Task: estimate the PBEsol result for hexagonal Ag<sub>4</sub>PdSr [P-6m2, no. 187].
Answer: calculated band gap 0.00 eV

Q: What does LDA give for tetragonal NaHSe [I4mm, no. 107]?
A: The volume is 19.7 Å³/atom.

Task: estimate the r2SCAN result for orthorhombic ZnCdGe [Cmcm, no. 63] (remark: doubtful: it relaxed to a cell whose proportions differ from the given one's by over 8%).
Answer: lowest optical phonon at the zone centre (negative if imaginary) -63.67 cm⁻¹

Q: What does RPA@r2SCAN give for tetragonal CdAgNaSiO<sub>4</sub> [I-4, no. 82]?
A: The formation energy is -1.85 eV/atom.

Task: estimate the LDA result for delafossite CuGaO2 [R-3m] (+1% biaxial strain in the (10-10) plane).
Answer: energy relative to the unstrained cell 2.718 meV/atom and mean in-plane stress, positive in tension 4.204 GPa

Q: What does SOGGA give for HfPtNiCu [F-43m]?
A: The density of states within about 0.2 eV of the Fermi level is 0.581 states/eV per atom and the mean Fermi velocity is 5.160 10⁵ m/s.

Q: What does PBEsol give for tetragonal NiFe<sub>2</sub>Ta [P4/mmm, no. 123] (at 2.5 GPa)?
A: The net magnetic moment is 0.64 μB/atom.

Task: estimate the OFR2 result for β-ZrSi [Cmcm] (remark: doubtful).
Answer: mean Fermi velocity 4.781 10⁵ m/s

Q: What does PET-OMat-S (machine-learned potential) give for monoclinic Y<sub>4</sub>AsP<sub>2</sub>Se [P2/m, no. 10] (+1.5% biaxial strain in the (001) plane, other dimensions held) (remark: without LO-TO splitting)?
A: The highest zone-center phonon frequency is 283 cm-1.

Task: estimate the r2SCAN result for tetragonal Al<sub>3</sub>PAs<sub>2</sub> [I-4m2, no. 119] (at 1 GPa) (remark: without LO-TO splitting).
Answer: highest zone-center phonon frequency 440 cm-1

Task: estimate the r2SCAN result for Sr2CuSi [R3m].
Answer: density of states within about 0.2 eV of the Fermi level 0.667 states/eV per atom, Drude plasma energy (mean over directions) 2.914 eV, Drude plasma energy (in the basal plane) 3.545 eV, Drude plasma energy (along c) 0.588 eV, resistivity times mean free path, ρλ (mean over directions) 25.12 10⁻¹⁶ Ω m² and resistivity times mean free path, ρλ (in the basal plane) 17.30 10⁻¹⁶ Ω m²

Q: What does LDA give for TiZrSn2Sb2 [P4mm]?
A: The lowest optical phonon at the zone centre (negative if imaginary) is 75.45 cm⁻¹.